First-principles data

When a Sn2InFe3(10-10) slab (P6/mmm, hexagonal) is calculated with r2SCAN (remark: on (10−10), C next to Fe, O to Fe, In and Sn), the energy of CO2's fragments side by side in r2SCAN is -0.26 eV. We ran r2SCAN on the (001) surface of Sc5Bi4Se (I4/mmm) (remark: on the second side of (001), C next to Sc, O to Bi and Sc) and found that its energy of CO2's fragments side by side in r2SCAN is -0.38 eV. We ran r2SCAN on a SnRb2As2(010) slab (Ibam, orthorhombic) (remark: on (010), C nearest to As, O to As and Rb) and found that its energy of CO2's fragments side by side in r2SCAN is 1.30 eV. When a GaTa(101) slab (P4/mmm, tetragonal) is calculated with r2SCAN (remark: on (101), C nearest to Ga, O to Ga and Ta), the energy of CO2's fragments side by side in r2SCAN is -0.78 eV. We ran r2SCAN on a Ga5NiSc(112) slab (P4/mmm, tetragonal) (remark: on (112), C nearest to Ga, O to Ga and Sc) and found that its energy of CO2's fragments side by side in r2SCAN is -0.30 eV. We ran r2SCAN on the (0001) surface of ZnAl2 (P-3m1) (remark: on the Al side of (0001), next to Al) and found that its energy of CO2's fragments side by side in r2SCAN is -1.72 eV. When a BiSn4In(111) slab (C2/m, monoclinic) is calculated with r2SCAN (remark: on (111), C nearest to In, O to In and Sn), the energy of CO2's fragments side by side in r2SCAN is 1.47 eV. When the (110) surface of Li2AgSn (F-43m) is calculated with r2SCAN (remark: on (110), nearest to Ag and Li), the energy of CO2's fragments side by side in r2SCAN is -0.55 eV. We ran r2SCAN on an ε-Cu15Si4(111) slab (remark: on the Cu side of (111), C next to Cu, O to Cu and Si) and found that its energy of CO2's fragments side by side in r2SCAN is -0.37 eV. When a VTiO3(01-12) slab (R-3, rhombohedral) is calculated with r2SCAN (remark: on (01−12), C next to V, O to Ti), the energy of CO2's fragments side by side in r2SCAN is -0.80 eV.